Calculated properties

Formula, Space group, System, Method, Remark, Linear thermal expansivity along c at 300 K [ppm/°C], expt.
hcp Mg, P63/mmc, at 2 GPa, PBE, doubtful, 22.77, "Mg (P63/mmc) at ambient pressure: linear thermal expansion coefficient = 26 10⁻⁶/K (along c, 293 K)"